DFT (r2SCAN) gives the recoil ejection of H from the surface of silicon (100) (clean p(2×2) asymmetric-dimer starting surface, HCl uptake 0.8 nm⁻²) (kick along the outward normal to the H atom, which has 1 H-Si bond to the surface and lies 0.49 Å below the highest atom, 1.18 nm² cell at 0 K) a H–Si bond length to the surface before the recoil of 1.49 Å and a Bader charge on the kicked H atom before the kick of -0.60 e.
r²SCAN+rVV10 predicts that the band of the C-H stretch of CH3 bonded to Si (the higher in wavenumber of 2 such; one mode per cell) at the reacting site after the step SiMe3Cl → SiMe3* + Cl* on clean alpha-Al2O3 (0001) (1.4 nm² cell) (remark: other bonds also changed, which the equation doesn't show; the product may have lower forms) has an average bond length for the stretching mode of 1.098 Å and a Cartesian IFC between the bonded atoms in the bond direction of 29.6 eV/Å².
one-shot HSE06 on r²SCAN+rVV10 orbitals and geometries predicts that a freestanding (101)-oriented nonpolar Pbcn Hf0.5Zr0.5O2 thin film with a thickness of 8 cation layers (indexed on a 4.9 × 5.7 × 5.2 Å cell, Hf and Zr in alternate planes, with 3 H2O taken up on each face per 41 Å² cell) (remark: this method missed its lab check; sensitive to the arrangement of H; the k-mesh can miss a band edge) has an ionisation energy from the bulk band edge (mean of both faces) of 7.09 eV.
r²SCAN+rVV10 predicts that a single Co adatom on Mo(110) with Ge in a quarter of its top layer (remark: the added element's arrangement is assumed) has an energy change on exchange with a surface atom of -0.715 eV.